- SrO:Ba (rock salt, 4 Ba_Sr in 16 f.u.), one quasirandom arrangement, vanishing stress tensor, sp. gr. P1: r2SCAN+rVV10 (remark: not checked against measurements) effective coordination number of Sr 6, largest displacement of Sr from its ideal site 0.07 Å, largest displacement of O from its ideal site 0.16 Å